- triclinic B4LiNa7O10 (P1): DFT (r2SCAN) (remark: doubtful: it includes the strain energy of another functional's geometry) energy of mixing ΔE_mix (reference states: Na4B2O5 and Li4B2O5, both in space group C2/c) 12.27 meV/atom